TaSe₂, isolated sheet, in-plane uniaxial ε = -1%, ⊥ shortest lattice translation | PBEsol (remark: without LO-TO splitting) | ω_max(Γ): 261 cm-1
SnGe in F-43m | PBEsol (remark: doubtful: it includes the strain energy of another functional's geometry) | total energy with respect to the I4̄m2 structure: -71.47 meV per atom
Zn₂SSe in Cm, monoclinic | PBEsol | volume: 20.8 Å^3/atom
V₂Ir₃Cu₃ in P4̄m2, tetragonal, under 20 GPa pressure | PBEsol | (V − V0)/V0: -6.551 %
In₄PAsSb₂ in Cm, monoclinic | PBEsol | ΔEf: -0.11 eV/atom
antifluorite Li₂Te, +1.5% [001] uniaxial strain | rSCAN | lowest ω_opt(Γ) (< 0 if imaginary): 243.6 cm-1
AuBiSSe in R3m, at 3 GPa | SevenNet-0 (machine-learned potential) | volume: 28.6 Å^3/atom
V₂O₃ in Pnma, orthorhombic, keeping the Ti₂O₃ lattice | PBE | electronic DOS in a window of about ±0.4 eV centered on the Fermi energy: 0.716 states/eV per atom | spin polarisation near the Fermi level: 66.71 % | largest on-site spin moment: 1.703 Bohr magnetons; vs experiment: unstrained V2O3 (phase not stated): ordered moment = 1.2 μB (for V, antiferromagnetic phase)